compound & symmetry & case & theory & remark & result & lab value \\
\hline
Cl$_4$In$_2$O$_2$Zn & C2/m, no. 12 & - & vdW-DF-cx & - & formation energy -1.41 eV per atom & - \\
RuO$_2$ (ruthenium dioxide) & P4$_2$/mnm, no. 136 & - & DFT (PBE) & - & formation energy -1.02 eV per atom & formation enthalpy -72.8 kcal/mol (298 K) \\
crystal of silicon grown at 1200 °C with boron impurities at a density of 10^20.4 cm⁻³ & - & - & VASP (PBEsol with hybrid band edges) & in holes, at the solubility limit & log10 of the doping limit per cm³ 19.95 & - \\
ullmannite-type NiSbSe (100) surface & - & nonmagnetic calculation & r2SCAN+rVV10 & - & surface energy 0.72 J/m² & - \\
SiTcY & P4/nmm, no. 129 & - & r2SCAN meta-GGA & - & net magnetic moment 0.08 μB per atom & - \\
Ag$_3$Ba$_4$F$_{11}$ & R3m, no. 160 & - & r2SCAN+rVV10 & - & formation energy -3.13 eV per atom & - \\
As$_2$Cs$_3$Y & Ibam, no. 72 & - & HSE06 hybrid DFT & - & computed band gap 1.35 eV & - \\
SiS$_2$ (silicon disulfide) & C2, no. 5 & - & DD-r2SCANH & - & excess of the least direct gap over the band gap by DD-r2SCANH 0.00 eV & - \\